compound	symmetry	case	functional	result
RbInSe	P2₁/m	-	WC	V/N 33 Å3/atom
Sr₄O₂SBr₂	C2/m	-	PBEsol	Hill shear modulus 9.40 GPa; Young's modulus (Voigt–Reuss–Hill average) 24.92 GPa; polycrystalline Poisson's ratio ν (Hill average) 0.326; polycrystalline longitudinal sound velocity 2.988 km s⁻¹; transverse wave speed cT in a polycrystalline solid 1.518 km s⁻¹
WMo₂STe₃Se₂	Cm	-1.5% biaxial strain in the (001) plane	HSE06	calculated Eg 1.5 eV
Cr7Ge	Pm-3	+1% biaxial strain in the (001) plane	r2SCAN	DOS near EF (about ±0.2 eV) 0.773 states/eV per atom; strain energy 3.960 meV per atom; half-trace of the in-plane stress tensor (compression negative) 5.298 GPa